According to r²SCAN, SrB2Se4 [Cccm, No. 66] has an enthalpy of formation of -0.8 eV/atom.
According to r²SCAN, FeAl2Te4 [I-4] has an enthalpy of formation of -0.4 eV/atom.
According to r²SCAN, FeAs3 [P21/c] has a bulk modulus of 96 GPa.
According to DD-RSH-CAM, as a correction to r2SCAN+rVV10, a (131)-oriented K7AsS2 surface [Cmcm, No. 63] (against: water) has an E_vac − E_VBM (DD-RSH-CAM) of 2.41 eV and an electron affinity (EA) from the DD-RSH-CAM hybrid functional of 0.14 eV.
At the r2SCAN+rVV10 level, the (112) surface of RbAgF4 (rubidium silver fluoride) [I4/mcm, No. 140] (remark: perhaps lowered by a distortion) shows a γ_surf of 0.3 J m-2.
At the r²SCAN level, Mo2Rh intermetallic [P21/m, No. 11] shows a shear modulus G of 99 GPa and a Young's modulus of 266 GPa.
According to r²SCAN, a (010)-oriented Hf14MgScC8N8 surface [Pm, No. 6] has a ΔE_ads of undissociated CH4 at the r²SCAN level of -0.15 eV.
According to r2SCANh, Cd2GeSiP4 [I-4] has a calculated band gap of 2.1 eV.
According to GGA-PBEsol, a (10-11)-oriented MgAs2O6 surface [P-31m, No. 162] has a γ_surf of 1.0 J m-2.
According to r2SCAN+rVV10, the (100) surface of Lu5Ag2Sb (lutetium silver antimonide) [I4/mcm, No. 140] has a workfunction of 3.4 eV.
According to r2SCAN+rVV10, a (010)-oriented Bi6ThTcO32N8 surface [Cm, No. 8] (remark: perhaps lowered by a distortion) has a γ_surf of 0.5 J m-2.
According to r²SCAN, ordered PdGa0.25Al0.75 [R3, No. 146] has a density of 8.28 g/cc, a formation energy with respect to competing phases of 2 meV/atom, an atomization energy per atom of 4.61 eV/atom and a Fermi-level density of states of 0.25 per eV per atom.
At the HSE06's gap, shifted by Allen-Heine-Cardona theory (r2SCAN) and a learned potential's expansion (of a structure that only it relaxed) level, w-boron arsenide shows a 300 K electronic band gap with lattice vibrations treated in r²SCAN of 1.65 eV.
At the r²SCAN level, ScNiAs (scandium nickel arsenide) [Pnma, No. 62] shows a magnetic moment of 0.0 μ_B/atom.
At the r²SCAN level, the (221) surface of Ta6NiOs intermetallic [Pm-3, No. 200] (spin polarization neglected) shows a workfunction of 3.9 eV.
According to r²SCAN, BiNb3O9 [P21/m] has a magnetic moment of 0.0 μ_B/atom.